| Crystal | Symmetry | System | Theory | Remark | Result |
|---|---|---|---|---|---|
| Cs1 H4 Pd1 Rb1 | P-4n2 | - | mBEEF | - | V/N 24.0 Å^3/atom |
| As1 La2 Sb1 | P6₃/mmc | neutral missing Sb atom (VSb), vs. pure elements, 32 atoms/cell | DFT-HSE06 | doubtful: it includes the strain energy of another functional's geometry | E_f 3.08 eV |
| 3C-metallic silver | - | Pt on a lattice site (PtAg), 1 of 27 replaced | DFT-PBEsol | doubtful | density of states N(E) averaged over approximately E_F ± 0.4 eV 0.335 states/eV per atom |
| SrCa2In2Ge | Cmcm | (010) surface, 11.7 Å film | HISS | doubtful: it includes the strain energy of another functional's geometry | surface formation energy 0.42 J/m² |
| Ga1 Pt1 Si1 | P4/nmm | - | DFT-PBEsol | - | ΔE_f -0.58 eV per atom |
| Al1 As1 Ga1 P1 | Pmm2 | Te-for-As substitution (TeAs), 10% Te-doped | DFT-r2SCAN | - | a-axis length 3.948 angstrom; lattice constant b 3.946 angstrom; c 5.612 angstrom; average bond length at the dopant site (4 nearest neighbors) 2.673 angstrom; per-atom volume change ΔV/V_0 1.419 % |
| Mo2 Nb3 Si4 V1 | Amm2 | - | DFT-PBEsol | - | V/N 14.7 Å^3/atom |
| C8 Si7 Sn1 | C2 | neutral missing Si atom (VSi) (site 4 of 4), 48-atom simulation cell | r2SCAN+D3(BJ) | - | net spin magnetic moment per cell 2 μ_B; largest on-site spin moment 0.454 μ_B |
| In1 Pt1 Rh1 Sc1 | I-4m2 | - | DFT-PBEsol | without LO-TO splitting | maximum zone-center phonon frequency (no LO-TO splitting) 257 cm-1 |
| In1 Mg1 Ni1 Rh1 (110) surface | F-43m | d_slab = 4.4 Å | DFT (LDA) | - | density of states N(E) averaged over approximately E_F ± 0.2 eV 0.611 states/eV per atom |
| Ti2PtAl3 | P63/mmc | - | PET-OMat-S (machine-learned potential) | - | incompressibility 135 GPa |
| Ag2 Cu1 In4 | C2/m | - | DFT-r2SCAN | - | a-axis length 12.48 angstrom; lattice constant b 4.361 angstrom; c 5.752 angstrom; density 8.294 g/cc; nearest-neighbor distance averaged over all atoms 2.685 angstrom; β (conventional cell) 109.2 ° |